DFT results

NiAuSn4 [P2_1/c] | MS0 (remark: doubtful: it includes the strain energy of another functional's geometry) | E_f: -0.15 eV atom⁻¹
Nb5Ge [Cmmm], (010) surface, 13.5 Å film | r2SCAN+SOC | surface formation energy: 2.68 J/m2
Ag2ZnSiO4 [Pc], Be on the Zn site, 1 in 4 | r2SCAN+D3(BJ)-ATM (remark: doubtful: it includes the strain energy of another functional's geometry) | ΔE_sub: -2.51 eV
IrNi3Si4 [R3], neutral vacant Ir site, 32-atom cell, from the pure elements | r2SCAN | ΔEf: 2.04 eV